r2SCAN+rVV10 predicts that an AcBr3 (10-10) (P63/m)/InSb (111)A (F-43m) junction has a work of separation of 0.21 J m-2, a shortest film–substrate distance of 3.46 Å and an interfacial dipole energy of 0.32 eV.

r2SCAN+rVV10 gives a Cu3VSe4 (110) (P-43m)/LaTaO4 (100) (P21/c) junction a work of separation of 0.63 J m-2 and an interfacial dipole energy of 2.09 eV.

r2SCAN+rVV10 gives a NbAs (001) (I41md)/ScB2 (10-11) (P6/mmm) junction (remark: the work of separation and contact potential missed their lab checks) a work of separation of 1.75 J m-2 and a work function difference (NbAs minus ScB2) of 0.59 eV.

r2SCAN+rVV10 gives a CaNb2O4 (100) (Pbcm)/AlGaAs2 (100) (P-4m2) [zincblende (110)] junction a work of separation of 0.80 J m-2 and an interfacial dipole energy of -0.61 eV.

r2SCAN+rVV10 predicts that Fd-3m C(110) on F-43m TiPtGe(110) has a work of separation of 4.56 J m-2 and an interfacial dipole energy of 1.57 eV.

r2SCAN+rVV10 gives an YPtSb (110) (F-43m)/Pb2ZrTiO6 (100) (I4mm) [perovskite (110)] junction a work of separation of 1.56 J m-2 and an interfacial dipole energy of 1.07 eV.

r2SCAN+rVV10 predicts that a NdSe (100) (Fm-3m)/LiPd (10-10) (P-6m2) junction has a work of separation of 1.74 J m-2 and a work function difference (NdSe minus LiPd) of -0.44 eV.

r2SCAN+rVV10 predicts that Na (110) in contact with VC (110) (rock salt type) has a work of separation of 1.62 J m-2, a work of adhesion (lesser of the work of separation and twice the metal surface energy) of 0.53 J m-2 and a contact angle of 0 degrees.

r2SCAN+rVV10 gives I4/mmm XeF2(101) on I-4 ZnGa2Se4(001) a work of separation of 1.39 J m-2.

r2SCAN+rVV10 predicts that Fm-3m Ni(100) on Cmc21 Bi2SiO5(100) (remark: this method failed a lab check: work of separation) has a work of separation of 2.02 J m-2.

r2SCAN+rVV10 predicts that Pm-3m TmMg(110) on P63/mmc AuSn(0001) has a work of separation of 2.69 J m-2.

r2SCAN+rVV10 gives an AgCoO2 (0001) (P63/mmc)/BN (0001) (P63/mmc) junction a work of separation of 0.43 J m-2.